DFT results

We ran r2SCAN+rVV10 on the band of the umbrella of CH3 bonded to O (3 modes per cell) at the reacting site before the step O-Hf(OMe)3* + H2S → O-Hf(OMe)2(SH)* + MeOH (earlier: Hf(OMe)4 monomer binds at O-H and loses OMe as MeOH) on SiO2(101) (α-cristobalite, 4.9 single silanols/nm²) (in-plane cell area of 1.6 nm²) (remark: such values missed their lab check in r2SCAN+rVV10) and found that its lowest harmonic frequency in the band is 1466 cm^-1 and its harmonic frequency ω of the band's highest-frequency mode is 1473 cm^-1.
When the elementary step Ir(cyclo[C(CHCH3)CHCHCHCH])(ads) → Ir(ads) + cyclo[C(CHCH3)CHCHCHCH](ads) on Ir(111) at an N precoverage of 3.9 nm⁻² (in-plane cell area 1.03 nm²) is calculated with optB88-vdW//rev-vdW-DF2 (remark: the same calculation in rev-vdW-DF2 missed its lab check on clean surfaces' barriers; DFT didn't follow the whole path), the barrier height from the adsorbed reactant to the transition state is 2.35 eV, the E_TS − E(separately adsorbed products) is 1.96 eV and the ΔΔE_TS (covered − clean, each vs. gas phase) is 1.66 eV.
We ran r2SCAN on an O atom (bonded to 2 Ga and 1 Zn; 3.11 Å from the defect) at interstitial H (charge -1; as a hydroxyl; nearest metals Ga at 2.5 Å, Zn at 2.6 Å, Ga at 2.7 Å, Zn at 2.7 Å and Zn at 2.9 Å) in amorphous ternary oxide containing gallium and zinc in a mole ratio of 2 to 1 (remark: not checked against measurements; a learned potential made the glass; metals trap two of the electrons; includes a lasting rearrangement of the glass; without the cell's charged background, about 0.2 eV higher per unit of positive charge; with the core hole its sign may differ) and found that its initial-state chemical shift of the O 1s binding energy from its mean in the defect-free film is -0.32 eV and its defect-induced initial-state shift in the O 1s binding energy of the same atom is 0.06 eV.
We ran ωB97M-V/C-PCM//B3LYP-D4 on the reaction of Si(OSiH3)2(OH)–OH (model compound for SiO2) with H3PO4 and the H3O⁺ ion that cleaves the Si–O linkage in water (3 extra explicit H2O, [preassociated etchant] = 1 M, associative mechanism) (remark: this method missed its lab check; the change with temperature is unreliable) and found that its log10 of the pseudo-first-order Eyring rate constant per bond in s⁻¹ at 80 °C and 1 mol/L preassociated etchant is 1.3 and its log10 of the pseudo-first-order Eyring rate constant per bond in s⁻¹ at 160 °C and 1 mol/L preassociated etchant is 1.4.